{"compound": "CaTiF6", "space_group": "Fm-3m", "system": "uniaxially strained by +2% along [110]", "method": "r2SCAN+D3(BJ)-ATM", "E_strained − E_unstrained [meV atom⁻¹]": 0.728, "σ_uniaxial (tensile > 0) [GPa]": 0.689}
{"compound": "CdHgSTe", "space_group": "Pmm2", "system": "+1.6% equibiaxial strain in (001)", "method": "WC", "E_strained − E_unstrained [meV atom⁻¹]": 1.722, "half-trace of the in-plane stress tensor (compression negative) [GPa]": 0.581}
{"compound": "BaSr3Co2Pd2N2", "space_group": "Fmmm", "system": "+1% biaxial strain in the (010) plane", "method": "PET-MAD-S 1.6 (machine-learned potential)", "E_strained − E_unstrained [meV atom⁻¹]": 2.752, "half-trace of the in-plane stress tensor (compression negative) [GPa]": 2.078}
{"compound": "BeHg3S2Se2", "space_group": "Fmm2", "system": "+1% equibiaxial strain in (001)", "method": "DFT-r2SCAN", "E_strained − E_unstrained [meV atom⁻¹]": 0.870, "half-trace of the in-plane stress tensor (compression negative) [GPa]": 0.575}